With DFT-r2SCAN, we obtain for Hg substituting for Ag in monoclinic AgH3NBr [#11] (1/8 substitution) a calculated largest spacing between adjacent energy levels near the Fermi level of 1.390 eV and a calculated energy separation between the highest filled and lowest empty states of 0.390 eV.
Calculations on triclinic Al13Ge2P10Sb5 [#1] (dopants on nearby sites) with DFT-HSE06 yield a calculated largest spacing between adjacent energy levels near the Fermi level of 0.732 eV and a calculated energy separation between the highest filled and lowest empty states of 0.576 eV.
Calculations on Ba substituting for K in KPbF2Br [C2/c] (1 in 6) with DFT-HSE06 yield a calculated largest spacing between adjacent energy levels near the Fermi level of 4.143 eV and a calculated energy separation between the highest filled and lowest empty states of 0.000 eV.
Calculations on rhombohedral rubidium tin trichloride [#148] with DFT-HSE06 yield a calculated largest spacing between adjacent energy levels near the Fermi level of 4.682 eV and a calculated energy separation between the highest filled and lowest empty states of 4.682 eV.
With r2SCANh, we obtain for trigonal BaCaAg2As2 [#164] a calculated largest spacing between adjacent energy levels near the Fermi level of 0.724 eV and a calculated energy separation between the highest filled and lowest empty states of 0.724 eV.
Calculations on Cl substituting for Se (site 2 of 3) in trigonal ZrPt2S3Se3 [#156] (1/12 substitution) with HSE06+D3(BJ) yield a calculated largest spacing between adjacent energy levels near the Fermi level of 0.713 eV and a calculated energy separation between the highest filled and lowest empty states of 0.000 eV.
With r2SCANh, we obtain for rhombohedral Cd6S5Se [#146] a calculated largest spacing between adjacent energy levels near the Fermi level of 2.094 eV and a calculated energy separation between the highest filled and lowest empty states of 2.094 eV.
With DFT-PBEsol, we obtain for S substituting for Te in cubic K3TeH [#221] (1/8 substitution) a calculated largest spacing between adjacent energy levels near the Fermi level of 2.973 eV and a calculated energy separation between the highest filled and lowest empty states of 2.973 eV.
Calculations on Sb substituting for Se (site 2 of 7) in monoclinic GeGa4Se7 [#7] (1/28 substitution) with DFT (LDA) yield a calculated largest spacing between adjacent energy levels near the Fermi level of 0.909 eV and a calculated energy separation between the highest filled and lowest empty states of 0.110 eV.
With DFT-HSE06, we obtain for a neutral native O interstitial in monoclinic iron oxybromide [#13] (calculated in a cell of 24 atoms) a calculated largest spacing between adjacent energy levels near the Fermi level of 2.647 eV, a calculated energy separation between the highest filled and lowest empty states of 2.647 eV, a total spin magnetic moment of the cell of 0.000 Bohr magnetons and a largest single-site spin moment (m_max) of 4.050 Bohr magnetons.
Calculations on Cl substituting for S (site 1 of 2) in monoclinic Zn5S2SeTe2 [#8] (1/6 substitution) with DFT-HSE06 yield a calculated largest spacing between adjacent energy levels near the Fermi level of 1.882 eV and a calculated energy separation between the highest filled and lowest empty states of 0.000 eV.
With DD-r2SCANH, we obtain for CdAl4As4Se [R3m] a calculated largest spacing between adjacent energy levels near the Fermi level of 2.528 eV and a calculated energy separation between the highest filled and lowest empty states of 2.528 eV.